Task: estimate the GGA-PBEsol result for the (001) surface of MoAl12 [Im-3] (11.3 Å film).
Answer: work function 4.10 eV